Computed values

Within LAK on r2SCAN geometries, a Zn atom (bonded to 4 O; 2.60 Å from the defect) at interstitial H (charge -1; as a hydroxyl; nearest metals Zn at 2.3 Å, Ga at 2.4 Å, Zn at 2.6 Å, Ga at 2.7 Å and Zn at 2.7 Å) in non-crystalline InGaZnO4 (remark: such values missed their lab check; a learned potential made the glass; the structure isn't a minimum in HSE06; it may ionize in a larger cell; metals trap two of the electrons, and in HSE06 such forms are almost never as stable as charge +1; includes a lasting rearrangement of the glass) is found to have a ⁶⁷Zn quadrupole coupling constant (C_Q) of 18.3 MHz.